Calculated properties

r2SCAN meta-GGA predicts that an O atom (bonded to 2 In and 1 Ga; 3.18 Å from the defect) at interstitial H (charge +1; as a hydroxyl; nearest metals Ga at 2.4 Å, In at 2.7 Å, Zn at 2.9 Å, In at 2.9 Å and Zn at 3.2 Å) in amorphous InGaZnO4 of low density (4.75 g/cm³) (remark: such values missed their lab check; a learned potential made the glass) has a nuclear quadrupole coupling constant C_Q of ¹⁷O of 5.21 MHz and an asymmetry parameter η of the electric field gradient tensor of 0.34.